Computed values

| compound | system | functional | remark | IR intensity per cell from the dynamic dipole normal to the surface [km/mol] |
|---|---|---|---|---|
| otherwise H-covered Si(110) | band of the wag of BH2 bonded to two Ge (one mode per cell) at the reacting site after the step B2H6(g) → BH3* + BH3(g) (at two bonded surface atoms (bare Ge and bare Ge)), 1.3 nm² cell | DFT-PBEsol | not checked against measurements; the product may have lower forms | 0.2 |
| amorphous SiO<sub>2</sub> slab bearing 4.1 OH per square nanometer of surface | band of the O-H stretch of OH bonded to Hf (one mode per cell) at the reacting site after the step (O)2HfCl2* + H2O → (O)2HfCl(OH)* + HCl (earlier: HfCl4 binds at O-H and loses Cl as HCl, then the grafted group loses Cl as HCl to another O-H), 1.5 nm² cell | rev-vdW-DF2 | not checked against measurements; one small patch, and a learned potential made the glass; the product may have lower forms | 74 |